Calculated properties

[scalar-relativistic ωB97M-V] an isolated pair of neutral Al and Ga atoms, lowest electronic state found, head-on collision, by centre-of-mass energy (remark: not checked against measurements): distance of closest approach at 1 eV = 1.868 Å, distance of closest approach at 3 eV = 1.723 Å, distance of closest approach at 10 eV = 1.473 Å, distance of closest approach at 30 eV = 1.188 Å, distance of closest approach at 100 eV = 0.899 Å, distance of closest approach at 300 eV = 0.685 Å